Calculated properties

- TlNaTeBr$_{4}$Cl$_{2}$ (C2, #5), on the lattice of KNaTeBr4Cl2: DFT-r2SCAN lowest optical phonon at the zone centre (negative if imaginary) 11.53 cm⁻¹